crystal, system, functional, remark, result
AlMe2Cl adsorbed on amorphous SiO2 with 4.1 Si-CH3 per nm², "coverage 0.69 per nm², intact", r²SCAN+rVV10, "one small patch, and a learned potential made the glass", shortest bond length between an Al atom of the adsorbate and an O atom of the surface 2.05 Å; maximum change in Al–Cl bond length upon adsorption 0.058 Å; maximum change in Al–C bond length upon adsorption 0.021 Å
"AlH3(NMe3) adsorbed on hydroxylated α-Al2O3(0001), with 15.3 bridging OH per nm²", "coverage 0.73 per nm², intact", r²SCAN+rVV10, -, shortest bond length between an Al atom of the adsorbate and an O atom of the surface 1.99 Å; maximum change in Al–N bond length upon adsorption 0.175 Å; maximum change in Al–H bond length upon adsorption 0.034 Å; maximum change in C–N bond length upon adsorption -0.011 Å